Simulation summary

Ta5N6 (space group P63/mcm), (20-23) surface | r2SCAN meta-GGA | surface energy γ: 2.3 J/m²
monoclinic Ti₁₆C₅N₃(2 0 1̄) slab (space group Cm, #8) | r2SCAN meta-GGA | surface energy γ: 2.4 J/m²